DFT results

Crystal; Space group; Method; Shear modulus [GPa]; Young's modulus [GPa]
Al5Se8; F-43m; PBEsol; 14; 38